First-principles data

formula	space group	case	measured	method	result
rock-salt sodium bromide	-	-	a = 5.97 Å (rock-salt, 298 K), density 3.213 g/cm³ (273 K)	PBE	lattice constant a 6.021 Å; density 3.131 g/cm³; mean distance to the nearest neighbour 3.011 Å; mean distance from Br to its 6 nearest neighbours 3.011 Å
GeO4Ti	Cmmm, #65	-	-	PBE	lattice constant a 6.478 Å; lattice constant b 6.505 Å; lattice constant c 2.920 Å; density 4.979 g/cm³; mean distance to the nearest neighbour 1.930 Å; mean distance from Ti to its 6 nearest neighbours 1.968 Å
N3NbZr2	P-3m1, #164	point defect B_N (next to 6 Zr), substituted fraction x = 1/12	-	PBEsol	lattice constant a 3.200 Å; lattice constant c 7.792 Å; mean distance from the doped site to its 6 nearest neighbours 2.297 Å; change in volume per atom 1.606 %
n = 2 Ruddlesden–Popper O7Sr3Ti2	-	point defect Ta_Ti, substituted fraction x = 1/4	-	PBEsol	lattice constant a 3.931 Å; lattice constant c 20.32 Å; mean distance from the doped site to its 6 nearest neighbours 1.979 Å; change in volume per atom 2.419 %